1. Sn2SiC [R3m], (11-20) surface, 7.7 Å film: DFT-LDA electronic density of states near the Fermi level (within about 0.2 eV) 0.330 states/eV per atom